DFT results

Within GGA-PBEsol, CrPd3Co2O6 (C2/m) (+1.5% biaxial strain in the (001) plane) is found to have a d_max from Cr to its first coordination shell of 1.947 Å and a strain along the (001) plane normal of -0.863 %.

Ti2CrN3 (Immm) (-1.6% biaxial strain in the (001) plane) was studied in GGA-PBEsol, where its d_max from Cr to its first coordination shell equals 2.060 Å and its strain along the (001) plane normal equals 1.191 %.

CrFeAlSb (P21) (-2% uniaxial strain along [001]) was studied in GGA-PBE, where its d_max from Cr to its first coordination shell equals 3.129 Å and its avg. transverse strain εT equals 0.600 %.

Cr5Te8 (C2/m) (+1% biaxial strain in the (001) plane) was studied in DFT-LDA, where its d_max from Cr to its first coordination shell equals 2.791 Å and its strain along the (001) plane normal equals -0.675 %.

Within rev-vdW-DF2, InCrBr3 (P21/c) (-1.5% biaxial strain in the (001) plane) is found to have a d_max from Cr to its first coordination shell of 2.564 Å and a strain along the (001) plane normal of 1.841 %.